{"compound": "monoclinic NbVGa6", "space_group": "C2/m", "system": "neutral Ga vacancy (next to 8 Ga, 2 Nb and 2 V), supercell size: 24 atoms", "method": "PBEsol", "mean outward displacement of first-shell atoms from the defect site [angstrom]": -0.052, "largest displacement magnitude among host-lattice atoms [angstrom]": 0.145}